Computed values

crystal & space group & system & theory & remark & result \\
\hline
gas-phase ion-pair formation e⁻ + MoCl3(NCMe)2 → MoCl3(NCMe)⁻ (rearranged) + MeCN⁺ + e⁻ & - & NCMe: acetonitrile & ωB97M-V//ωB97X-D3(BJ) & not checked against measurements & 0 K thermochemical limit for the reaction 10.44 eV \\
non-crystalline In-Zn oxide of metal composition In:Zn = 1:5 & - & O atom (bonded to 2 In and 2 Zn; 3.19 Å from the defect) at an O vacancy (charge +2; the missing O was bonded to 2 In and 2 Zn; nearest metals Zn at 2.3 Å, Zn at 2.4 Å, In at 2.4 Å, In at 2.7 Å and Zn at 2.9 Å) & LAK on r2SCAN geometries & such values missed their lab check; a learned potential made the glass; the sign means little, as η is near 1 & ¹⁷O NMR quadrupolar coupling parameter C_Q 2.02 MHz \\
Si self-diffusion along the Σ5 (210)[001] symmetric tilt grain boundary in diamond-cubic Si & - & charge 0 & DD-PBE0 & not checked against measurements & activation energy for diffusion along [001] (including any defect formation energy) 3.29 eV; activation energy for diffusion along [1-20] (including any defect formation energy) 3.30 eV \\
CaO & Fm-3m & in shear on (001) along [110], other stresses relaxed & DFT-r2SCAN & - & bond distance r_Ca–O (bond with the largest elongation, shear strain 17.5%) 2.453 angstrom; bond distance r_Ca–O (bond with the largest elongation, shear strain 21%) 2.477 angstrom; bond distance r_Ca–O (bond with the largest elongation, shear strain 24.5%) 2.505 angstrom; bond distance r_Ca–O (bond with the largest elongation, shear strain 28%) 2.537 angstrom; bond distance r_Ca–O (bond with the largest elongation, shear strain 31.5%) 2.570 angstrom \\